Crystal, Space group, System, Functional, Result
GeSbTe3, "R-3, #148", -, r²SCAN+rVV10, formation energy -0.11 eV/atom
UCrC2, Pnma, -, r2SCAN, formation energy -0.21 eV/atom
KTaAs2, I-4m2, no spin, r²SCAN+rVV10, volume 27.4 Å³/atom
Fe3Co8Si5, Pm-3m, (221) surface, r2SCAN, surface energy 2.43 J/m2
Tb6N5, "R-3m, #166", spin-restricted, r2SCAN, volume 16.7 Å³/atom
ZnSnF6 (zinc hexafluorostannate), "R-3, #148", -, r2SCAN, shear modulus 28 GPa; Young's modulus 61 GPa
La7ThTa7SiO32, "P1, #1", -, r²SCANh, formation energy -3.52 eV/atom
Li2CdCl4, Fd-3m, -, DD-r²SCANH with spin-orbit coupling, excess of the least direct gap over the band gap by DD-r2SCANH 0.00 eV
BaW2O6, "C2/m, #12", -, r²SCAN+U, bulk modulus 91 GPa
Ga3Se2S, "Cmcm, #63", -, "the study of doping limits (r²SCAN+rVV10, against HSE06's band edges)", p-type doping limit above the valence-band top -0.73 eV
Ti2TcAl, "Cmcm, #63", (010) surface, r2SCAN, surface energy 2.34 J/m2
LiNbO3-type zinc metatitanate, -, -, r²SCAN+U, volume 10.3 Å³/atom